Simulation summary

crystal & symmetry & theory & volume [Å³ per atom] \\
\hline
LaAcGaN3 & C2/c, No. 15 & r²SCAN+rVV10 & 16.1 \\
SbTeS & P-1 & r²SCAN+rVV10 & 29.3 \\
RuMo2Te4 & P-1, No. 2 & r²SCAN+rVV10 & 25.2 \\
LaMg2Si2 & P4/mmm & r²SCAN & 21.7 \\
Mg6Cu6Be & R-3m & r²SCAN & 14.8 \\
K3ScAs2 & Ibam, No. 72 & r²SCAN & 33.9 \\
Ca7MgV4O12 & P3m1, No. 156 & HSE & 11.9 \\
LuYGe2 & Amm2, No. 38 & r²SCAN & 21.9 \\